Simulation summary

1. S substituting for Si at the coincidence interface of tetragonal MoSi2(110) with two sheets of graphene, one solute atom per 0.71 nm², matched at 4:13 surface cells, rotated by 13.9°, graphene strained by 2.1% and 1.8%: rev-vdW-DF2 (remark: not checked against measurements; an idealized interface, with no sites tried inside the graphene; the solute relaxes over 1 Å off that site) segregation energy from a substitutional site in bulk MoSi2 (negative if bound) (most stable site) -1.78 eV
2. substitutional Si on Mo sites at the MoSi₂(110)/TiN(111) interface (tetragonal MoSi₂, N-terminated TiN), 0.71 nm² per antisite atom, 4:9 surface unit cells, rotation angle 0.1°, misfit strains of 0.9% and 0.6% taken up by TiN: r²SCAN (remark: not checked against measurements; an idealized interface, with no sites tried inside the TiN; the antisite atom relaxes over 1 Å off that site) segregation energy from a substitutional site in bulk MoSi2 (negative if bound) (most stable site) -5.84 eV
3. Sb-for-Si substitution at the (112)[1-10] symmetric tilt grain boundary in MoSi₂ with the C11b structure, replacing the least crowded silicon atom, one solute atom for every 0.82 nm²: r²SCAN (remark: not checked against measurements) segregation energy from a substitutional site in bulk MoSi2 (negative if bound) -0.81 eV
4. Sb substituting for Si at the coincidence interface of tetragonal MoSi2(110) with Si-terminated 3C-SiC(111), interfacial solute density of one atom per 0.71 nm², 4:9 surface cells in coincidence at 0.1°, SiC side strained by -2% and -2.3%: RPBE (remark: not checked against measurements; an idealized interface, with no sites tried inside the SiC) segregation energy from a substitutional site in bulk MoSi2 (negative if bound) (most stable site) -1.02 eV
5. Mo occupying Si sites at the coincidence-lattice interface of tetragonal MoSi₂(110) against Ta-terminated TaN(0001) (WC structure), 0.71 nm² per antisite atom, 4:9 surface unit cells, rotation angle 0.1°, misfit strains of 2.8% and 2.5% taken up by TaN: RPBE (remark: not checked against measurements; an idealized interface, with no sites tried inside the TaN) segregation energy from a substitutional site in bulk MoSi2 (negative if bound) (most stable site) -2.74 eV
6. Si substituting for Mo at the coincidence interface of tetragonal MoSi2(110) with Ti(0001), substituting on the most compressed Mo site, one antisite atom per 0.71 nm², matched at 4:9 surface cells, rotated by 0.1°, Ti strained by 2.8% and 2.5%: r²SCAN (remark: not checked against measurements; an idealized interface, with no sites tried inside the Ti) segregation energy from a substitutional site in bulk MoSi2 (negative if bound) -1.41 eV
7. S substituting for Si at the coincidence interface of tetragonal MoSi2(110) with N-terminated wurtzite AlN(000-1), interfacial solute density of one atom per 0.71 nm², 4:9 surface cells in coincidence at 0.1°, AlN side strained by -2.8% and -3.1%: RPBE (remark: not checked against measurements; an idealized interface, with no sites tried inside the AlN) segregation energy from a substitutional site in bulk MoSi2 (negative if bound) (most stable site) -1.27 eV
8. Cl substituting for Mo at the coincidence interface of tetragonal MoSi2(110) with β-Si3N4(0001), substituting on the most open Mo site, one solute atom per 0.53 nm², matched at 3:1 surface cells, rotated by 29.9°, Si₃N₄ strained by 3.1% and 2.8%: r²SCAN (remark: not checked against measurements; an idealized interface, with no sites tried inside the Si3N4) segregation energy from a substitutional site in bulk MoSi2 (negative if bound) -5.85 eV